Calculations on a Xe atom (bonded to Hf of the surface) of reacted XeF2 (split into Xe (on Hf) and 2 × F (on Hf)) on bare m-HfO₂(001) surface (coverage 0.95 per nm²) with r2SCAN on r2SCAN+rVV10 geometries (remark: the surface is metastable, as it has a lower form; other products may be lower) yield a ground-state Bader charge of Xe of 0.05 e, a final-state partial charge on Xe from Bader analysis, including the charge of the core hole of 0.95 e and a Bader electrons gained by the adsorbate upon core-hole creation (overestimates the charge transfer) of 0.12.

Calculations on a Xe atom (no bond to the surface) of reacted XeF2 (split into Xe (with no bond to the surface) and 2 × F (on Si)) on Si(100)-(2×1) slab with one NH₂ at the same end of every dimer in a row and one H at the opposite end (coverage 0.85 per nm²) with r2SCAN on r2SCAN+rVV10 geometries (remark: other products may be lower) yield a ground-state Bader charge of Xe of 0.01 e, a final-state partial charge on Xe from Bader analysis, including the charge of the core hole of 0.97 e and a Bader electrons gained by the adsorbate upon core-hole creation (overestimates the charge transfer) of 0.08.

Calculations on one Xe atom in amorphous SiBCN with 8% H (modelled as Si28B24N54C8H10) (at one cell's bottleneck, centred 1.73 Å from the nearest atom of the undisturbed glass, closest contact Xe to H 2.35 Å, at the transition state) with r2SCAN+rVV10 (remark: the glass is a bond-switching model; bonds of the glass change; what the saddle joins is unconfirmed; a structure isn't fully relaxed; the barrier is only a lower bound for its path; one of the path's saddles is unconfirmed, so the barrier may be too low) yield a xenon partial charge from Bader analysis of 0.06 e, a greatest distance moved by any atom of the glass of 1.78 Å, a glass strain energy of 4.94 eV and a residual strain energy E_strain after removing the gas of 2.85 eV.